First-principles data

DFT-r2SCAN predicts that decohesion at a (001) layer of copper atoms substituting for molybdenum in MoSi₂ [I4/mmm, No. 139] (C11b structure with 2.44 Cu atoms per nm² (equivalently 1 per 4 2D primitive cells), neutral cell, separation between planes 1.33 Å apart, both cleavage faces terminated by Si) has a decohesion energy without relaxation at a separation of 0.25 Å beyond the equilibrium interplanar spacing of 0.365 J/m2, a decohesion energy without relaxation at a separation of 0.45 Å beyond the equilibrium interplanar spacing of 0.932 J/m2, a decohesion energy without relaxation at a separation of 0.53 Å beyond the equilibrium interplanar spacing of 1.178 J/m2, a decohesion energy without relaxation at a separation of 0.65 Å beyond the equilibrium interplanar spacing of 1.545 J/m2, a decohesion energy without relaxation at a separation of 0.9 Å beyond the equilibrium interplanar spacing of 2.251 J/m2 and a decohesion energy without relaxation at a separation of 1.4 Å beyond the equilibrium interplanar spacing of 3.267 J/m2.